Experiment gives CaZrO3 (Pnma) a formation enthalpy of -1765.2 kJ/mol (298 K). Calculations on CaZrO3 (P4/mbm) with RPA@r2SCAN yield an E_form of -3.5 eV atom⁻¹.
With MACE-MPA-0 (machine-learned potential), we obtain for Mg2ZrCu4Ge (P4/mmm) an E_form of -0.1 eV atom⁻¹.
In the lab, P2S3 (phase not stated) shows a formation enthalpy of -80 kJ/mol. Calculations on P₂S₃ (Pnma) with rev-vdW-DF2 yield an E_form of -0.1 eV atom⁻¹.
With DFT-HSE06, we obtain for SnAu₃Pt₄ (I4/mmm) an E_form of -0.2 eV atom⁻¹.
With DFT-HSE06, we obtain for Sb3S4 (P63/m) an E_form of 0.0 eV atom⁻¹.
Calculations on CrTiMo₂N₄ (Imma) with DFT-r2SCAN (remark: doubtful) yield an E_form of -0.8 eV atom⁻¹.
With RPA@r2SCAN, we obtain for ZnRbP (P6̄m2) an E_form of -0.6 eV atom⁻¹.
Calculations on ThSe2 (P4/nmm) with DFT (LDA) (remark: doubtful: it includes the strain energy of another functional's geometry) yield an E_form of -1.7 eV atom⁻¹.
Calculations on Pb₄SSeTe₂ (Imm2) with DFT-PBEsol yield an E_form of -0.4 eV atom⁻¹.
Calculations on ZrCrN2 (P-6) with rev-vdW-DF2 yield an E_form of -1.0 eV atom⁻¹.
Calculations on RhFeCaP₂ (I4̄m2) with TM (remark: doubtful: it includes the strain energy of another functional's geometry) yield an E_form of -0.9 eV atom⁻¹.
With MACE-MPA-0 (machine-learned potential), we obtain for Cd₂Pb₂SSe₃ (R3m) an E_form of -0.5 eV atom⁻¹.
Calculations on Sn₂TiWS₈ (C2/m) with WC (remark: doubtful: it includes the strain energy of another functional's geometry) yield an E_form of -0.7 eV atom⁻¹.
With DFT-r2SCAN, we obtain for Zn₂CdMgSe₄ (I4̄m2) an E_form of -0.8 eV atom⁻¹.
Calculations on NiIr (I4₁/amd) with RPA@r2SCAN yield an E_form of 0.0 eV atom⁻¹.
Calculations on NbZr₃N (Pm3̄m) with DFT-PBEsol (remark: doubtful: two programs disagree under PBEsol) yield an E_form of -0.7 eV atom⁻¹.
With MACE-MPA-0 (machine-learned potential), we obtain for BiPbAu (P3m1) an E_form of 0.0 eV atom⁻¹.
With MS1, we obtain for MoNb₂TaS₈ (P6̄m2) (remark: doubtful: it includes the strain energy of another functional's geometry) an E_form of -1.0 eV atom⁻¹.
Calculations on Hf2WS2Se4 (P3m1) with HSE06+D3(BJ) (remark: doubtful: it includes the strain energy of another functional's geometry) yield an E_form of -1.1 eV atom⁻¹.
With DFT-r2SCAN, we obtain for CrCo2Ge (Fm-3m) an E_form of -0.1 eV atom⁻¹.
Calculations on Sn₄SiS₄Se₆ (P3m1) with DFT-r2SCAN (remark: doubtful: it includes the strain energy of another functional's geometry) yield an E_form of -0.4 eV atom⁻¹.
Calculations on HfIr8 (I4/mmm) with SG4 yield an E_form of -0.3 eV atom⁻¹.
When SnSe (Pnma) is measured, the formation enthalpy is -94.1 kJ/mol (298 K). With RPA@r2SCAN, we obtain for SnSe (R3̄m) an E_form of -0.4 eV atom⁻¹.
With WC, we obtain for SnMg₂O₃ (P2/m) an E_form of -2.0 eV atom⁻¹.